Calculated properties

## CaHOF in Pmn21
hybrid DFT (HSE06) results
formation enthalpy: -2.7 eV atom⁻¹

## tetragonal yttrium zinc nickel germanide YZnNiGe₂ in I4̄m2
r2SCAN+rVV10 results
V/N: 17 Å3/atom

## triclinic CrAu₈Ag₂ intermetallic in P1̄
OFR2 results
remark: not the ground state
magnetization M: 0.4 μ_B/atom

## tetragonal IrAuSn₄ intermetallic in P4/mmm
hybrid DFT (HSE06) results
remark: doubtful: it includes the strain energy of another functional's geometry
formation enthalpy: -0.2 eV atom⁻¹